Al15Ru7Ti8 in Imm2, no spin by r²SCAN → enthalpy of formation -0.67 eV atom⁻¹